Compound & System & Theory & Remark & Result \\
\hline
bare Cu(100) & ordered monolayer of the carboxylic acid C7H6O2 (R-COOH → RCOO* + ½ H2, R = phenyl), 5.26 molecules per nm², 2 per cell & rev-vdW-DF2 & not checked against measurements & SAM formation energy per molecule vs the unfunctionalized surface and gas-phase precursor (negative if exothermic) -1.23 eV; area-normalised energy of reaction between the uncoated substrate and the vapour (negative when exothermic) -6.5 eV/nm²; bare-substrate work function 4.81 eV \\
uncoated Cu$_2$O(111) substrate & ordered monolayer of the phosphonic acid C11H23O3P (R-PO(OH)2 → RPO3H* + H*, R = undec-10-enyl, H* on a surface anion), molecular coverage 3.23 nm⁻², 1 per periodic cell & optB88-vdW on rev-vdW-DF2 geometries & not checked against measurements; a non-stoichiometric surface may be more stable; includes a rearrangement of the surface & SAM formation energy per molecule vs the unfunctionalized surface and gas-phase precursor (negative if exothermic) -3.43 eV \\
pristine m-WO$_3$(001) & ordered monolayer of the carboxylic acid C13H26O2 (R-COOH → RCOO* + H*, R = dodecyl, H* on a surface anion), molecular coverage 1.84 nm⁻², 1 per periodic cell & BEEF-vdW on rev-vdW-DF2 geometries & not checked against measurements; protons moved, so the layer isn't quite the equation's product & SAM formation energy per molecule vs the unfunctionalized surface and gas-phase precursor (negative if exothermic) -1.60 eV \\
pristine m-HfO$_2$(001) & ordered monolayer of the phosphonic acid C4H11O3P (R-PO(OH)2 → RPO3H* + H*, R = butyl, H* on a surface anion), molecular coverage 3.79 nm⁻², 1 per periodic cell & BEEF-vdW on rev-vdW-DF2 geometries & not checked against measurements; includes a rearrangement of the surface & SAM formation energy per molecule vs the unfunctionalized surface and gas-phase precursor (negative if exothermic) -2.76 eV \\
bare W(110) & ordered monolayer of the alcohol C4H10O (R-OH → RO* + ½ H2, R = butyl), 4.72 molecules per nm², 1 per cell & rev-vdW-DF2 & not checked against measurements & SAM formation energy per molecule vs the unfunctionalized surface and gas-phase precursor (negative if exothermic) -1.71 eV; area-normalised energy of reaction between the uncoated substrate and the vapour (negative when exothermic) -8.1 eV/nm²; bare-substrate work function 5.10 eV \\
pristine (110) facet of Ta & ordered monolayer of the phosphonic acid C12H27O3P (R-PO(OH)2 → RPO3* + H2, R = dodecyl), molecular coverage 5.21 nm⁻², 2 per periodic cell & BEEF-vdW on rev-vdW-DF2 geometries & not checked against measurements & SAM formation energy per molecule vs the unfunctionalized surface and gas-phase precursor (negative if exothermic) -3.76 eV; bare-substrate work function 5.01 eV \\
pristine (110) facet of Mo & ordered monolayer of the phosphonic acid C12H27O3P (R-PO(OH)2 → RPO3* + H2, R = dodecyl), molecular coverage 4.77 nm⁻², 1 per periodic cell & r2SCAN+rVV10 on rev-vdW-DF2 geometries & not checked against measurements & SAM formation energy per molecule vs the unfunctionalized surface and gas-phase precursor (negative if exothermic) -4.31 eV; bare-substrate work function 4.76 eV \\
β-Si3N4(0001) with 6.0 OH and 6.0 NH per nm² & ordered monolayer of the silanetriol C10H7F17O3Si (O-H* + R-Si(OH)3 → O-Si(OH)2R* + H2O, R = 1H,1H,2H,2H-perfluorodecyl), 2 molecules per nm², 1 per cell & r2SCAN+rVV10 on rev-vdW-DF2 geometries & not checked against measurements; the silanes aren't cross-linked & SAM formation energy per molecule vs the unfunctionalized surface and gas-phase precursor (negative if exothermic) -1.40 eV \\
bare anatase TiO$_2$(101) slab & ordered monolayer of the thiol C6H6S (R-SH → RS* + H*, R = phenyl, H* on a surface anion), molecular coverage 5.17 nm⁻², 2 per periodic cell & optB88-vdW on rev-vdW-DF2 geometries & not checked against measurements & SAM formation energy per molecule vs the unfunctionalized surface and gas-phase precursor (negative if exothermic) -0.84 eV \\
bare α-Al$_2$O$_3$(0001) slab & ordered monolayer of the thiol C11H25NS (R-SH → RS* + H*, R = 11-aminoundecyl, H* on a surface anion), molecular coverage 2.56 nm⁻², 1 per periodic cell & r2SCAN+rVV10 on rev-vdW-DF2 geometries & not checked against measurements & SAM formation energy per molecule vs the unfunctionalized surface and gas-phase precursor (negative if exothermic) -2.41 eV \\
pristine (111) facet of Au & ordered monolayer of the thiol C18H38S (R-SH → RS* + ½ H2, R = octadecyl), molecular coverage 3.92 nm⁻², 2 per periodic cell & r2SCAN+rVV10 on rev-vdW-DF2 geometries & not checked against measurements; without the metal adatoms that real thiolates bind; without the herringbone reconstruction & SAM formation energy per molecule vs the unfunctionalized surface and gas-phase precursor (negative if exothermic) -2.15 eV \\
pristine m-ZrO$_2$($\bar{1}$11) & ordered monolayer of the carboxylic acid C3H6O2 (R-COOH → RCOO* + H*, R = ethyl, H* on a surface anion), molecular coverage 2.25 nm⁻², 1 per periodic cell & BEEF-vdW on rev-vdW-DF2 geometries & not checked against measurements & SAM formation energy per molecule vs the unfunctionalized surface and gas-phase precursor (negative if exothermic) -2.05 eV \\